Simulation summary

AgRuCoScSr (#63); DFT-r2SCAN (remark: the magnetic order is undecided); maximum local moment m_max: 1.87 Bohr magnetons; volume magnetization μ0M: 0.17 T; magnitude of the spin polarisation P at the Fermi energy: 20 %; E(lowest non-FM order) − E(FM): 1 meV per magnetic atom